Simulation summary

## monoclinic As2Se3, point defect B_{Se}, on the 4e site with 2 As neighbours at a mean 2.41 Å
r2SCAN+rVV10 results
distance from the B atom to its nearest neighbour, As (charge +1): 2.04 Å
displacement of the B atom from the lattice site (charge +1): 1.88 Å
distance from the B atom to its nearest neighbour, Se (charge -1): 2.03 Å
displacement of the B atom from the lattice site (charge -1): 2.03 Å

## zinc-blende InAs (space group F-43m), point defect B_{i}
hybrid DFT (HSE06) results
distance from the B atom to its nearest neighbour, As (charge +3): 2.04 Å
distance from the B atom to its nearest neighbour, As (charge +1): 1.84 Å